- reaction TaI* → Ta* + I* on Si-terminated TaSi<sub>2</sub>(10-12) precovered with 15.7 Si per nm², slab cell with a surface area of 1.53 nm²: harmonic transition-state theory on r2SCAN+rVV10//rev-vdW-DF2 (remark: the same calculation in rev-vdW-DF2 missed its lab check on clean surfaces' barriers; the surface itself rearranges; the layer rearranges into a lower form than its reference; counts from the reactant's rearranged layer; the top may be too high, as its layer is in a higher form than the reactant's; the layer is metastable) log10 of the forward rate coefficient in s⁻¹ at 200 °C 1.6, log10 of the forward rate coefficient in s⁻¹ at 300 °C 3.4, log10 of the forward rate coefficient in s⁻¹ at 400 °C 4.7
- reaction Si2H6* → 2 SiH3* on Ni/Si-terminated NiSi(111) precovered with 1.3 iPr-amd per nm², 1.54 nm² cell, iPr-amd: N,N'-diisopropylacetamidinate: harmonic transition-state theory on rev-vdW-DF2 (remark: this method missed its lab check on clean surfaces' barriers; an adsorbed state may be short-lived) log10 of the forward rate coefficient in s⁻¹ at 200 °C 5.4, log10 of the forward rate coefficient in s⁻¹ at 300 °C 6.3, log10 of the forward rate coefficient in s⁻¹ at 400 °C 6.9
- elementary step CCHCH<sub>2</sub>O* + * → CCHCHO* + H* on Pt(111): harmonic transition-state theory on rev-vdW-DF2 (remark: this method missed its lab check on barriers) log10 of the forward rate coefficient in s⁻¹ at 200 °C 9.4, log10 of the forward rate coefficient in s⁻¹ at 300 °C 10.0, log10 of the forward rate coefficient in s⁻¹ at 400 °C 10.5, log10 of the reverse rate constant in s⁻¹ at 300 °C, per site at unit coverages 3.2
- reaction Pt(CH2CHCH2)2* → Pt(CH2CHCH2)* + CH2CHCH2* on Si-terminated PtSi(011) (axes b < a < c) precovered with 17.7 Pt per nm², slab cell with a surface area of 1.58 nm²: harmonic transition-state theory on r2SCAN+rVV10//rev-vdW-DF2 (remark: the same calculation in rev-vdW-DF2 missed its lab check on clean surfaces' barriers; the surface itself rearranges; may be too fast, as any rise to the separated fragments isn't counted) log10 of the forward rate coefficient in s⁻¹ at 200 °C 9.7, log10 of the forward rate coefficient in s⁻¹ at 300 °C 10.2, log10 of the forward rate coefficient in s⁻¹ at 400 °C 10.6, log10 of the reactive sticking coefficient at 300 °C 0.0
- the reaction AlHI2* → AlI2* + H* on Al-terminated NiAl(100): harmonic transition-state theory on optB88-vdW//rev-vdW-DF2 (remark: the same calculation in rev-vdW-DF2 missed its lab check on barriers) log10 of the forward rate coefficient in s⁻¹ at 200 °C 9.1, log10 of the forward rate coefficient in s⁻¹ at 300 °C 9.8, log10 of the forward rate coefficient in s⁻¹ at 400 °C 10.2, log10 of the reactive sticking coefficient at 300 °C 0.0
- elementary step CH<sub>2</sub>NH<sub>2</sub>* + * → CH<sub>2</sub>* + NH<sub>2</sub>* on Si-terminated Mo<sub>5</sub>Si<sub>3</sub>(110): harmonic transition-state theory on r2SCAN+rVV10//rev-vdW-DF2 (remark: the same calculation in rev-vdW-DF2 missed its lab check on barriers) log10 of the forward rate coefficient in s⁻¹ at 200 °C 2.1, log10 of the forward rate coefficient in s⁻¹ at 300 °C 4.0, log10 of the forward rate coefficient in s⁻¹ at 400 °C 5.4, log10 of the reverse rate constant in s⁻¹ at 300 °C, per site at unit coverages -5.6
- reaction MoF<sub>5</sub>* + Si* → MoF<sub>4</sub>* + SiF* on Si-terminated tetragonal MoSi<sub>2</sub>(112) precovered with 16.9 Si per nm², slab cell with a surface area of 1.24 nm²: harmonic transition-state theory on r2SCAN+rVV10//rev-vdW-DF2 (remark: the same calculation in rev-vdW-DF2 missed its lab check on clean surfaces' barriers; the surface itself rearranges; the layer rearranges into a lower form than its reference; an adsorbed state may be short-lived; a ligand has nearly left the adsorbed molecule; the layer has a lower arrangement that the search missed; may be too fast, as any rise to the separated fragments isn't counted) log10 of the forward reaction rate per site in s⁻¹ at unit coverages and 200 °C 7.6, log10 of the forward reaction rate per site in s⁻¹ at unit coverages and 300 °C 8.4, log10 of the forward reaction rate per site in s⁻¹ at unit coverages and 400 °C 9.0
- the reaction CH3CH(CH3)OH* → CH3C(CH3)OH* + H* on Ru(0001) precovered with 1.3 PhEt per nm², 1.59 nm² cell, PhEt: ethylbenzene: harmonic transition-state theory on RPBE//rev-vdW-DF2 (remark: may be too fast, as any rise to the separated fragments isn't counted; the reactant is unbound in this method, so this means little) log10 of the forward rate coefficient in s⁻¹ at 200 °C 1.9, log10 of the forward rate coefficient in s⁻¹ at 300 °C 3.7, log10 of the forward rate coefficient in s⁻¹ at 400 °C 5.0
- elementary step SiIOCH<sub>3</sub>* → SiOCH<sub>3</sub>* + I* on the Si-terminated ZrSi<sub>2</sub>(021) surface, axes c < a < b: harmonic transition-state theory on rev-vdW-DF2 (remark: this method missed its lab check on barriers) log10 of the forward rate coefficient in s⁻¹ at 200 °C 10.6, log10 of the forward rate coefficient in s⁻¹ at 300 °C 11.0, log10 of the forward rate coefficient in s⁻¹ at 400 °C 11.2, log10 of the reverse rate constant in s⁻¹ at 300 °C, per site at unit coverages 2.7
- reaction CO* → C* + O* on Si-terminated NbSi2(10-12) precovered with 11.7 O per nm², slab cell with a surface area of 1.53 nm²: harmonic transition-state theory on optB88-vdW//rev-vdW-DF2 (remark: the same calculation in rev-vdW-DF2 missed its lab check on clean surfaces' barriers; the surface itself rearranges; the layer rearranges into a higher form than its reference, and a lower one may exist; the layer has a lower arrangement that the search missed; may include a further rebuilding of the surface) log10 of the forward rate coefficient in s⁻¹ at 200 °C 8.8, log10 of the forward rate coefficient in s⁻¹ at 300 °C 9.3, log10 of the forward rate coefficient in s⁻¹ at 400 °C 9.7
- H<sub>2</sub>O<sub>2</sub>* → 2 OH* over iridium(111) bearing 1.9 (EtCp) per nm², slab cell with a surface area of 1.61 nm²: harmonic transition-state theory on RPBE//rev-vdW-DF2 (remark: the reactant is unbound in this method, so this means little) log10 of the forward rate coefficient in s⁻¹ at 200 °C 12.4, log10 of the forward rate coefficient in s⁻¹ at 300 °C 12.5, log10 of the forward rate coefficient in s⁻¹ at 400 °C 12.5
- reaction Ni(CH2CHCH2)(Cp)* → Ni(Cp)* + CH2CHCH2* on Ni-terminated δ-Ni2Si(100) (axes b < a < c) precovered with 2.9 N(CH3)2 per nm², slab cell with a surface area of 1.05 nm²: harmonic transition-state theory on r2SCAN+rVV10//rev-vdW-DF2 (remark: the same calculation in rev-vdW-DF2 missed its lab check on clean surfaces' barriers; the layer rearranges into a higher form than its reference, and a lower one may exist; an adsorbate's ring lies on the surface, and has nearly left its metal; the surface itself rearranges; may be too fast, as any rise to the separated fragments isn't counted) log10 of the forward rate coefficient in s⁻¹ at 200 °C 5.0, log10 of the forward rate coefficient in s⁻¹ at 300 °C 6.5, log10 of the forward rate coefficient in s⁻¹ at 400 °C 7.6
- the reaction Mo(PhEt)2* → Mo(cyclo[C(CHCH3)CHCHCHCHCH])(PhEt)* + H* on Mo(110) precovered with 4.6 H per nm², 1.75 nm² cell, PhEt: ethylbenzene: harmonic transition-state theory on RPBE//rev-vdW-DF2 (remark: may be too fast, as any rise to the separated fragments isn't counted; the reactant is unbound in this method, so this means little) log10 of the forward rate coefficient in s⁻¹ at 200 °C 9.2, log10 of the forward rate coefficient in s⁻¹ at 300 °C 9.9, log10 of the forward rate coefficient in s⁻¹ at 400 °C 10.5
- the reaction SiH2Cl2* → SiH2Cl* + Cl* on Si-terminated C54-TiSi2(111) precovered with 4.4 CH3CH(CH3)O per nm², 1.36 nm² cell: harmonic transition-state theory on r2SCAN+rVV10//rev-vdW-DF2 (remark: the same calculation in rev-vdW-DF2 missed its lab check on clean surfaces' barriers; the surface itself rearranges; the layer rearranges into a lower form than its reference; an adsorbed state may be short-lived; the layer has a lower arrangement that the search missed; counts from the reactant's rearranged layer; the top may be too high, as its layer is in a higher form than the reactant's; the search may have missed a lower arrangement of the layer; getting through the layer probably has a higher barrier) log10 of the forward rate coefficient in s⁻¹ at 200 °C -2.7, log10 of the forward rate coefficient in s⁻¹ at 300 °C -0.4, log10 of the forward rate coefficient in s⁻¹ at 400 °C 1.1
- reaction HfCpCl2* → HfCl2* + (Cp)* on Si-terminated HfSi(210) (axes b < c < a): harmonic transition-state theory on r2SCAN+rVV10//rev-vdW-DF2 (remark: the same calculation in rev-vdW-DF2 missed its lab check on barriers; DFT didn't follow the whole path) log10 of the forward rate coefficient in s⁻¹ at 200 °C -3.4, log10 of the forward rate coefficient in s⁻¹ at 300 °C -0.5, log10 of the forward rate coefficient in s⁻¹ at 400 °C 1.6, log10 of the reverse rate constant in s⁻¹ at 300 °C, per site at unit coverages 8.5
- reaction ZrCpCl2* + Al(CH3)2Cl2* → Zr(CH3)CpCl2* + Al(CH3)Cl2* on Al-terminated D023-ZrAl3(110): harmonic transition-state theory on RPBE//rev-vdW-DF2 log10 of the forward reaction rate per site in s⁻¹ at unit coverages and 200 °C -7.2, log10 of the forward reaction rate per site in s⁻¹ at unit coverages and 300 °C -3.8, log10 of the forward reaction rate per site in s⁻¹ at unit coverages and 400 °C -1.5, log10 of the reverse rate constant in s⁻¹ at 300 °C, per site at unit coverages 1.3
- cleavage of hydrogen from surface-bound CH<sub>3</sub>CH<sub>2</sub>CH<sub>3</sub>, with CH<sub>3</sub>CH<sub>2</sub>CH<sub>2</sub> and H both staying adsorbed, on Ni<sub>2</sub>Al<sub>3</sub>(10-11) terminated by aluminum: harmonic transition-state theory on rev-vdW-DF2 (remark: this method missed its lab check on barriers) log10 of the forward rate coefficient in s⁻¹ at 200 °C 1.6, log10 of the forward rate coefficient in s⁻¹ at 300 °C 3.4, log10 of the forward rate coefficient in s⁻¹ at 400 °C 4.6, log10 of the reverse rate constant in s⁻¹ at 300 °C, per site at unit coverages -0.3, log10 of the reactive sticking coefficient at 300 °C -8.9
- the reaction RhH(CO)4* → RhH(CO)3* + CO* on Rh(111) precovered with 7.9 O per nm², 1.01 nm² cell: harmonic transition-state theory on r2SCAN+rVV10//rev-vdW-DF2 (remark: the same calculation in rev-vdW-DF2 missed its lab check on clean surfaces' barriers; a ligand is bound by another atom than usual; the layer rearranges into a higher form than its reference, and a lower one may exist; an adsorbed state may be short-lived; it may split as it lands; the search may have missed a lower arrangement of the layer; no saddle, and the path may rise further; the slab's lower magnetic state isn't used; may be too fast, as any rise to the separated fragments isn't counted) log10 of the forward rate coefficient in s⁻¹ at 200 °C 9.4, log10 of the forward rate coefficient in s⁻¹ at 300 °C 10.1, log10 of the forward rate coefficient in s⁻¹ at 400 °C 10.6
- reaction C6H6* → cyclo[CCHCHCHCHCH]* + H* on Si-terminated Mo3Si(110) precovered with 17.7 Si per nm², slab cell with a surface area of 1.35 nm²: harmonic transition-state theory on r2SCAN+rVV10//rev-vdW-DF2 (remark: the same calculation in rev-vdW-DF2 missed its lab check on clean surfaces' barriers; the search may have missed a lower arrangement of the layer) log10 of the forward rate coefficient in s⁻¹ at 200 °C 3.3, log10 of the forward rate coefficient in s⁻¹ at 300 °C 4.8, log10 of the forward rate coefficient in s⁻¹ at 400 °C 5.9, log10 of the reactive sticking coefficient at 300 °C -5.1
- TaNI<sub>3</sub>* + H* → TaNI<sub>2</sub>* + HI* on the N-terminated ε-TaN(10-11) surface: harmonic transition-state theory on r2SCAN+rVV10//rev-vdW-DF2 (remark: the same calculation in rev-vdW-DF2 missed its lab check on barriers; the barrier may be too low, as DFT didn't follow the whole path; the saddle is mainly another motion than the bond's breaking) log10 of the forward reaction rate per site in s⁻¹ at unit coverages and 200 °C -16.8, log10 of the forward reaction rate per site in s⁻¹ at unit coverages and 300 °C -11.4, log10 of the forward reaction rate per site in s⁻¹ at unit coverages and 400 °C -7.6
- SiH<sub>3</sub>Cl* → SiH<sub>3</sub>* + Cl* step on Si-terminated CoSi<sub>2</sub>(111) at an N,N'-diisopropylacetamidinate (iPr-amd) precoverage of 1.3 nm⁻², 1.49 nm² cell, iPr-amd: N,N'-diisopropylacetamidinate: harmonic transition-state theory on RPBE//rev-vdW-DF2 (remark: the reactant is unbound in this method, so this means little) log10 of the forward rate coefficient in s⁻¹ at 200 °C -2.9, log10 of the forward rate coefficient in s⁻¹ at 300 °C -0.3, log10 of the forward rate coefficient in s⁻¹ at 400 °C 1.6
- the reaction CuCl* → Cu* + Cl* on Al-terminated θ-CuAl2(001) precovered with 5.5 Cu per nm², 1.46 nm² cell: harmonic transition-state theory on RPBE//rev-vdW-DF2 (remark: an adsorbed state may be short-lived; the layer has a lower arrangement that the search missed; the surface itself rearranges; the layer rearranges into a lower form than its reference; a lower path, on which other bonds change too, may exist) log10 of the forward rate coefficient in s⁻¹ at 200 °C 10.2, log10 of the forward rate coefficient in s⁻¹ at 300 °C 10.6, log10 of the forward rate coefficient in s⁻¹ at 400 °C 10.9
- reaction HN(CH3)2* → N(CH3)2* + H* on Al-terminated γ-TiAl(110) precovered with 17.5 Al per nm², slab cell with a surface area of 1.37 nm²: harmonic transition-state theory on rev-vdW-DF2 (remark: this method missed its lab check on clean surfaces' barriers) log10 of the forward rate coefficient in s⁻¹ at 200 °C 6.7, log10 of the forward rate coefficient in s⁻¹ at 300 °C 7.8, log10 of the forward rate coefficient in s⁻¹ at 400 °C 8.7, log10 of the reverse rate constant in s⁻¹ at 300 °C, per site at unit coverages 3.6, log10 of the reactive sticking coefficient at 300 °C -0.3
- Hf(NH<sub>2</sub>)Br<sub>4</sub>(a) → Hf(NH<sub>2</sub>)Br<sub>3</sub>(a) + Br(a) on HfN(100)-Hf/N: harmonic transition-state theory on RPBE//rev-vdW-DF2 log10 of the forward rate coefficient in s⁻¹ at 200 °C 7.1, log10 of the forward rate coefficient in s⁻¹ at 300 °C 8.1, log10 of the forward rate coefficient in s⁻¹ at 400 °C 8.7, log10 of the reverse rate constant in s⁻¹ at 300 °C, per site at unit coverages 2.8